DFT results

FeCoGaAl (Pmmm)
functional: r2SCAN meta-GGA
magnetisation μ0M: 0.19 T
spin polarisation at the Fermi level: -49 %

HgSnSe (R3m)
functional: HSE06 hybrid DFT
computed min. direct gap: 1.79 eV
computed band gap including spin-orbit coupling: 1.54 eV
computed min. direct gap (incl. SOC): 1.74 eV